Computed values

rhombohedral GdTi3Ni3Sn4 (No. 160) by r2SCAN meta-GGA -> elastic shear modulus 52 GPa, Young's modulus of elasticity 134 GPa
orthorhombic ZnCo2O3 (No. 36) by r2SCAN+U -> maximum local moment m_max 2.47 μB, magnetic polarization J 0.00 T, FM stabilisation energy against the most favourable competing order -38 meV per magnetic atom